Calculated properties

According to HISS, CuAgMnSiTe<sub>4</sub> (space group I-4, no. 82) (same cell size and shape as CuAgHgSiTe<sub>4</sub>) has a net magnetic moment of 0.62 μB/atom.

According to optB88-vdW, Co2Fe3 (space group C2/m) has a net magnetic moment of 2.23 μB/atom.

According to hybrid DFT (HSE06), RuAg<sub>4</sub> intermetallic (space group R-3m, no. 166) has a net magnetic moment of 0.29 μB/atom.

At the DFT (PBEsol) level, Ti<sub>2</sub>Co intermetallic (space group I4/mmm, no. 139) shows a net magnetic moment of 0.07 μB/atom.